Simulation summary

Ag1 F6 Ru1 in P-31c (under 20 GPa pressure) was studied in hybrid DFT (HSE06), where its relative change in volume ΔV/V<sub>0</sub> equals -36.71 %.